Calculated properties

Measurements on ThN (Fm-3m) find a work function of 3.1 eV. At the DFT-r2SCAN level, the (100) surface of rock-salt ThN [Fm-3m] shows a workfunction of 2.24 eV.

According to DFT-r2SCAN, the (101) surface plane of orthorhombic V₅B₆ [Cmmm, no. 65] has a workfunction of 4.66 eV.

At the DFT-r2SCAN level, the (102̄) surface plane of monoclinic MnFeGe₂ [P2₁, no. 4] shows a workfunction of 4.35 eV.

At the DFT-r2SCAN level, the (130) surface of Ti2Ge3 [Cmce] shows a workfunction of 4.48 eV.

According to DFT-r2SCAN, the (101̄) surface plane of monoclinic Co₂GeP [P2₁/c, no. 14] (without spin polarization) has a workfunction of 5.01 eV.

According to DFT-r2SCAN, the (110) surface plane of cubic Ti₃Pt [Pm3̄n, no. 223] has a workfunction of 3.59 eV.

At the DFT-r2SCAN level, the (02-21) surface of CoNi [R-3m] shows a workfunction of 4.70 eV.

At the DFT-PBEsol level, the (101̄2) surface plane of hexagonal Hf₅Ge₃ [P6₃/mcm, no. 193] shows a workfunction of 4.01 eV.

According to DFT-r2SCAN, the (112̄3) surface plane of hexagonal Nb₅N₆ [P6₃/mcm, no. 193] has a workfunction of 3.77 eV.

At the DFT-r2SCAN level, the (001) surface plane of tetragonal TmTiGe [P4/nmm, no. 129] shows a workfunction of 2.80 eV.

At the DFT-r2SCAN level, the (014) surface plane of monoclinic Pt₁₁In₅ [P2/m, no. 10] shows a workfunction of 4.88 eV.

According to DFT-r2SCAN, the (100) surface of L10 CuAu [P4/mmm] has a workfunction of 4.67 eV.